First-principles data

PBE+D4 gives Al4TeSe2S [P3m1] an electron effective mass m* of 0.45 m_0.

DFT (PBEsol) gives rhombohedral BaTiO3 [R3m] (+0.8% uniaxial strain along [0001]) a mean lateral strain ε_lat of -0.089 %.

Experimentally, unstrained GaP (zincblende, F-43m) has a band gap of 2.25 eV (indirect). HSE06@PBE gives GaP [R-3m, rhombohedral] (+3.6% biaxial strain in the (0001) plane) a computed energy band gap of 1.33 eV.

DFT (PBEsol) predicts that NaLiNb2O6 [R3] (-0.8% uniaxial strain along [0001]) has a volume per atom of 11.3 A^3/atom.

DFT (PBE) predicts that Ge₂SiSn [P3m1, trigonal] (-2% biaxial strain in the (0001) plane) has a D(E) averaged from about 0.2 eV below to about 0.2 eV above EF of 0.104 states/eV per atom, a total energy per atom referenced to zero strain of 9.335 meV/atom and a half-trace of the in-plane stress tensor (compression negative) of -2.831 GPa.

HSE06@PBE gives Ga₂InO₆Y [R3, rhombohedral] (+1% biaxial strain in the (10-10) plane) a computed minimum vertical band gap of 3.738 eV.

DFT (PBE) gives NbO₆Rb₂Ta [P4/mmm, tetragonal] (remark: doubtful) a mh* (harmonic average over directions) of 1.415 m_0.

SevenNet-l3i5 (machine-learned potential) gives C₆Hf₂Ta₃W [C2, monoclinic] (+2% uniaxial strain along [100]) a total energy per atom referenced to zero strain of 4.693 meV/atom and a uniaxial stress (+ tensile, − compressive) of 6.533 GPa.

RPBE predicts that CdS₂Zn [Cm, monoclinic] (+5.4% shear strain between [100] and [010]) has a computed energy band gap of 1.64 eV.

When unstrained CaCl2 (Pnnm) is measured, the band gap is 10.5 eV (single crystal, XPS and quantum yield). HSE06 hybrid DFT gives orthorhombic CaCl₂ [Pnnm, orthorhombic] (+1% biaxial strain in the (100) plane) a computed minimum vertical band gap of 7.115 eV.

Experimentally, NZr (B1, Fm-3m) has a Debye temperature of 515 K (calorimetric, computed per mole of metal atoms, not per mole of all atoms, low-temperature specific heat). Experimentally, NZr (Fm-3m) has a Poisson's ratio of 0.25. DFT (PBE) gives NZr [P6₃/mmc, hexagonal] a C33 of 512.1 GPa, a C44 of 108.3 GPa, a Poisson's ratio (Voigt–Reuss–Hill average) of 0.252, a longitudinal sound velocity vl (polycrystalline) of 7.789 km/s, a polycrystalline shear wave velocity of 4.486 km/s and a Debye temperature ΘD from the average sound velocity of 643.8 K.

DFT (PBEsol) gives AuCu₂In₂ [P3m1, trigonal] (+1% biaxial strain in the (10-10) plane) a D(E) averaged from about 0.2 eV below to about 0.2 eV above EF of 0.254 states/eV per atom, a total energy per atom referenced to zero strain of 1.576 meV/atom and a half-trace of the in-plane stress tensor (compression negative) of 1.472 GPa.

r2SCAN meta-GGA predicts that OSeZn₂ [P3m1, trigonal] has a computed energy band gap of 0.00 eV.

DFT (PBEsol) gives N₂NbTi [P4/mmm, tetragonal] a D(E) averaged from about 0.2 eV below to about 0.2 eV above EF of 0.453 states/eV per atom and an average Fermi velocity of 8.021 10⁵ m/s.

MACE-MPA-0 (machine-learned potential) predicts that KLaMoO₄ [P4/nmm, tetragonal] has a wavenumber of the lowest-lying optical phonon at the Brillouin zone centre (negative if imaginary) of 52.53 1/cm.

PET-OMAD-S (machine-learned potential) gives Ge₂NiPd [Pmn2₁, orthorhombic] (+2% uniaxial strain along [010]) a volume per atom of 14.6 A^3/atom.

PET-OMat-S (machine-learned potential) predicts that CoMnSc [Imma, orthorhombic] (+2.25% shear strain between [010] and [001]) (remark: not the ground state) has a total energy per atom referenced to zero strain of 1.465 meV/atom and a τ_shear of 1.504 GPa.

optB88-vdW gives Mo₂ReS₈W [Pmm2, orthorhombic] (remark: doubtful: the average over energy may be far from the value at the Fermi level itself, and can even change the other way) a D(E) averaged from about 0.4 eV below to about 0.4 eV above EF of 0.237 states/eV per atom.

DFT (PBEsol) predicts that CaMg₂Sb₂ [P-3m1, trigonal] (-0.75% biaxial strain in the (0001) plane) has a wavenumber of the lowest-lying optical phonon at the Brillouin zone centre (negative if imaginary) of 78.61 1/cm, a ⟨ε∞⟩ of 10.71 and an isotropically averaged refractive index n(λ → ∞) of 3.272.

MACE-MPA-0 (machine-learned potential) gives AlCHfW [R3m, rhombohedral] a G_VRH of 76.27 GPa, a VRH-averaged elastic modulus E of 201.1 GPa, a C11 of 298.9 GPa, a C12 of 114.2 GPa, a C13 of 126.3 GPa and a C33 of 329.8 GPa.

rigid-ion Morse (force field) predicts that MgO₂Zn [P3m1, trigonal] (at 4 GPa) has a volume per atom of 11.5 A^3/atom.

DFT (PBEsol) predicts that Al₃As₃In₂P₂ [R3m, rhombohedral] (-0.5% biaxial strain in the (11-20) plane) (remark: doubtful) has an electron effective mass m* of 0.36 m_0.

DFT (PBEsol) predicts that AsFeMoP [P3m1, trigonal] has a Fermi-level density of states of 0.654 states/eV per atom and an average Fermi velocity of 2.830 10⁵ m/s.

r2SCAN meta-GGA gives AlGa₂InSb₄ [Pmm2, orthorhombic] (-2.4% biaxial strain in the (001) plane) a lattice constant a of 4.310 Å, a unit cell dimension b of 4.314 Å, a lattice parameter c of 12.78 Å, a ρ of 5.370 g/cm^3, a mean distance to the closest neighbouring atom of 2.665 Å and a shortest Ga–neighbor distance in the first coordination shell of 2.643 Å.